Task: estimate the r2SCAN meta-GGA result for Eu1 Na1 P2 Pt2 in P6₃/mmc, hexagonal.
Answer: states at the Fermi level per eV per atom of its element (Eu 5d) 0.30, states at the Fermi level per eV per atom of its element (Eu 4f) 1.67, states at the Fermi level per eV per atom of its element (Pt 5d) 0.48 and states at the Fermi level per eV per atom of its element (P 3p) 0.71

Task: estimate the r2SCAN meta-GGA result for Ag1 Al2 Mg3 Y3 in P6̄2m, hexagonal.
Answer: states at the Fermi level per eV per atom of its element (Y 4d) 0.71, states at the Fermi level per eV per atom of its element (Ag 4d) 0.022 and states at the Fermi level per eV per atom of its element (Al 3p) 0.38